DFT results

According to r2SCAN+rVV10, CsAu3Se2 (space group P-3m1) has an average QTAIM atomic volume of Cs of 36.9 Å^3, an average QTAIM atomic volume of Au of 28.4 Å^3 and an average QTAIM atomic volume of Se of 26.8 Å^3.
According to DFT (r2SCAN), HfCoCuGa (space group No. 216) has a D(EF) with spin-orbit interaction of 0.29 per eV per atom.